When CCHC(CC)CHCHCC adsorbed on Ru(0001) precovered with 9.8 O per nm² (1.02 nm² cell) is calculated with rev-vdW-DF2 (remark: the layer rearranges into a higher form than its reference, and a lower one may exist; an adsorbed state may be short-lived), the nearest surface Ru distance from adsorbate C is 1.95 Å and the longest C-C bond length in the adsorbate is 1.45 Å.